DFT results

[HSE06] 4H-SiC, silver dopant on a silicon site (AgSi), hexagonal Si site, spin moment 1 μB in charge state -2 and 0 μB in charge state -3, metastable in charge state -3: ε(2-/3-) − E_v = 2.52 eV, E_c − ε(2-/3-) = 0.62 eV
[r2SCAN] Au (Fm-3m), in tension along [110], other stresses relaxed (remark: so low a stress is rough, and there may be a later peak): true tensile stress at 1% strain = 0.46 GPa, true tensile stress at 2.5% strain = 0.86 GPa, true tensile stress at 3.1% strain = 0.93 GPa, true tensile stress at 3.8% strain = 0.98 GPa, true tensile stress at 4.3% strain = 0.98 GPa, true tensile stress at 5% strain = 0.96 GPa
[r2SCAN] amorphous In-Zn oxide (In:Zn = 1:1), Zn atom (neighbours O at 1.95, 1.98 and 2.12 Å; H at 1.63 Å; nearest metal In at 2.95 Å; 1.63 Å from the defect) at an O vacancy holding one H (charge +1; as H on metal; the missing O was bonded to 1 In and 3 Zn; nearest metals Zn at 1.9 Å, Zn at 2.0 Å, Zn at 2.1 Å, Zn at 2.7 Å and In at 3.0 Å) (remark: such values missed their lab check; a learned potential made the glass; includes a lasting rearrangement of the glass): QCC C_Q for Zn-67 = 25.5 MHz, EFG asymmetry parameter η = 0.72
[r2SCAN+SOC + Boltzmann transport with a constant mean free path] fluorite-type AuGa2, after r2SCAN structural relaxation (remark: the same calculation in r2SCAN missed its lab check): apparent charge-carrier density from the modulus of the mean Hall constant at 295 K = 9.98 ×10²² cm⁻³, Hall mobility per nanometre of carrier mean free path (T = 295 K) = 0.556 cm²/Vs